Formula	Space group	System	Method	Mean radial displacement of the defect's first coordination shell (positive outward) [Å]	Largest displacement magnitude among host-lattice atoms [Å]
Sn2GeSi11	Cm	neutral missing silicon atom (v_Si) (site 11 of 11), 42 atoms/cell	PBEsol	-0.318	0.637
BiSn2LiSe4	P2/m	neutral antisite bismuth on the tin sublattice (Bi_Sn) (site 1 of 2), 32 atoms/cell	r2SCAN	-0.003	0.173